First-principles data

| crystal | symmetry | case | theory | quadrupole coupling eQVzz/h of ¹¹⁵In [MHz] | net spin on the atom (in its Voronoi cell) [electrons] |
|---|---|---|---|---|---|
| bixbyite In2O3 | Ia-3 | Mg on In's site next to Sn on In's site, charge +1, spin 1/2, on the In site with 6 O at a mean 2.18 Å and the In site with 6 O at a mean 2.19 Å, about C1 symmetry, nucleus: In with 6 O at 2.13 to 2.27 Å, 4.64 Å from the atom with the most spin | PBEsol on HSE06 geometries | 84.6 | 0.004 |